When Na2HgSnSe4 (space group I-42m) is calculated with DFT-r2SCAN, the calculated band gap is 1.7 eV.

We ran mBEEF on Nb substituting for V in CaVB4 (space group P6/mmm) (1 in 4) and found that its density of states within about 0.4 eV of the Fermi energy is 0.314 states/eV per atom.

We ran DFT-r2SCAN on a substitutional Y impurity at the Sc site in cubic CaMgScIn (space group F-43m) (1 out of 8) and found that its density of states within about 0.4 eV of the Fermi energy is 0.602 states/eV per atom.

When the (010) surface of Pt6Cu5Al (space group Cmmm) (5.9 Å film) is calculated with r2SCAN+SOC, the calculated band gap is 0.0 eV.

We ran PBEsol+DMFT on an orthorhombic FeTi<sub>2</sub>O<sub>5</sub>(001) slab (space group Cmcm) (slab thickness = 10.0 Å) and found that its largest persistent d-electron local moment in the paramagnet is 3.834 μB and its maximum instantaneous local moment of a d shell is 3.865 μB.

We ran DFT-PBEsol on a neutral O vacancy defect (site 3 of 4) in monoclinic BaAl<sub>4</sub>O<sub>7</sub> (space group C2/c) (48-atom simulation cell, with respect to the elemental phases) and found that its energy of formation is 5.9 eV.

When a rhombohedral Rh(0001) slab (space group R-3m) (slab thickness = 6.5 Å) is calculated with rev-vdW-DF2, the density of states within about 0.2 eV of the Fermi energy is 1.639 states/eV per atom.

When Sc2VAsO8 (space group I-4m2) is calculated with HSE06+BSE, the E<sub>b</sub> (lowest direct exciton) is 1.193 eV, the E<sub>X</sub> (lowest bright state) is 4.179 eV, the reflectivity R(λ = 589 nm) is 13.67 % and the n at 589 nm is 2.173.

When a trigonal Si<sub>5</sub>C<sub>3</sub>(11-20) slab (space group P3m1) (slab thickness = 6.3 Å) is calculated with DFT-HSE06 (remark: doubtful: it includes the strain energy of another functional's geometry), the surface energy σ is 1.5 J m⁻².

When Li substituting for Zn in Ba2PtCuZn6 (space group R-3m) (1 in 18) is calculated with DFT-PBEsol, the energy of substitution is 0.1 eV.

We ran vdW-DF-cx on a rhombohedral Ta<sub>2</sub>NbWC<sub>3</sub>(11-20) slab (space group R3m) (slab thickness = 7.7 Å) and found that its workfunction is 3.7 eV.

When Ag substituting for Cu in Pd3CuGa2 (space group C2/c) (1 in 4) is calculated with HSE12s, the density of states within about 0.4 eV of the Fermi energy is 0.213 states/eV per atom.

We ran DFT-HSE06 on tetragonal AgPd<sub>23</sub>Cu<sub>8</sub>B<sub>4</sub> (space group P4mm) and found that its density of states within about 0.4 eV of the Fermi energy is 0.278 states/eV per atom.

When a neutral K-on-Rb antisite defect in trigonal ordered Rb<sub>0.5</sub>K<sub>0.5</sub>CdAs (space group P-3m1) (simulation box of 24 atoms) is calculated with DFT-HSE06, the calculated largest gap near E<sub>F</sub> is 0.463 eV and the calculated E<sub>LUMO</sub> − E<sub>HOMO</sub> is 0.463 eV.

When a neutral H interstitial in Ba3AgSb2O9 (space group P-3m1) (45-atom cell, from the pure elements) is calculated with r2SCAN+D4 (remark: doubtful: a missing or small moment may come from starting with too little spin, or none), the energy of formation is -1.0 eV.

When monoclinic HgSn<sub>3</sub>SbAs (space group P2<sub>1</sub>/m) is calculated with DFT-r2SCAN, the formation energy per atom is 0.1 eV atom⁻¹.